DFT results

| compound | system | functional | remark | Bader charge on the reacting Ru atom in the transition state [e] | Bader charge on the reacting N atom in the transition state [e] | Bader charge on the reacting Hf atom in the transition state [e] | Bader charge on the reacting O atom in the transition state [e] |
|---|---|---|---|---|---|---|---|
| clean ruthenium (0001) surface | reaction [C5H14NSi]* + HfCp(OMe)3 → OMe* + [C5H14NSi]Hf(C5H5)(OMe)2* (HfCp(OMe)3 = (cyclopentadienyl)trimethoxohafnium) at a full inhibitor layer of (dimethylamino)trimethylsilane (bound by SiMe3(NMe2) → SiC5H14N* + ½ H2; 1.9 per nm²), 1.57 nm² surface unit cell | r2SCAN+rVV10 | an unconfirmed saddle | 0.17 | -1.46 | 2.48 | -1.18 |